Within BLYP, tetragonal intermetallic MgMoAu<sub>2</sub> in No. 123 (on the lattice of MgMoIr2) is found to have a density of states within about 0.2 eV of the Fermi level of 0.428 states/eV per atom and a mean Fermi velocity of 5.620 10⁵ m/s.